First-principles data

crystal & case & functional & remark & log10 of the forward rate constant from the adsorbed state (s⁻¹) at 250 °C \\
\hline
amorphous SiO$_{2}$ surface bearing 4.1 OH groups per nm² & reaction O-H* + Hf(OtBu)4 → O-Hf(OtBu)3* + tBuOH (Hf(OtBu)4 = tetrakis(tert-butoxo)hafnium) at a full inhibitor layer of butylphosphonic acid (bound by BuPO3H2 + OH* → PC4H10O3* + H2O; 3.4 per nm²), at a gas pressure of 10 Pa, in a 1.45 nm² simulation cell & transition-state theory on HSE06-D3(BJ)//r²SCAN+rVV10 & not checked against measurements; crowded by its periodic images; from a constrained structure, not a true saddle; one patch of a glass that a learned potential made; other bonds change too; the slab has a lower form; with estimated vibrations & -62.0 \\